TiVCrMn in P4mm, no. 99, (110) surface plane, slab thickness = 4.1 Å
functional: vdW-DF2
remark: doubtful: the cells may be in different spin or electronic states, so their differences needn't come from the stated change
density of states within about 0.2 eV of the Fermi level: 1.332 states/eV per atom

Rh2CoAl, (11-20) film, about 8 Å thick, with Pt for the outermost Al
functional: HSE
density of states within about 0.2 eV of the Fermi level: 0.351 states/eV per atom
spin polarisation near the Fermi level: -16.27 %
largest spin moment on one atom: 2.209 μB